Q: What does HISS give for silver hexafluoroantimonate (R-3)?
A: The frequency of the lowest Γ-point optical mode (negative values denote imaginary frequencies) is 32.02 1/cm.